First-principles data

[r2SCAN] PtPd3Ni4 [I4/mmm], (100) surface, 5.7 Å film: density of states within about 0.2 eV of the Fermi level = 0.900 states/eV per atom, spin polarisation near the Fermi level = -69.84 %, largest spin moment on one atom = 1.214 μB
[HSE06] Heusler NbCo2Ga, (110) surface, slab thickness = 6.2 Å: density of states within about 0.2 eV of the Fermi level = 0.394 states/eV per atom, spin polarisation near the Fermi level = 43.50 %